Calculated properties

1. BST 50/50 in Fm-3m, No. 225: WC (remark: doubtful: the cell and its end members may not have kept one structure) E_mix (ref. SrTiO3 and BaTiO3, both I4/mcm) 8.127 meV atom⁻¹